Calculated properties

Compound; Space group; Functional; Result
C₅H₃AgO₃; P2₁/c, #14; r2SCAN+rVV10; "hole density of states mass 4.9 m_e; effective density of valence states at 300 K 2.7e+20 per cm³; distance to the next valence band 0.00 eV"
BaCu4P10; R3m; r²SCAN; volume 19.1 Å³ per atom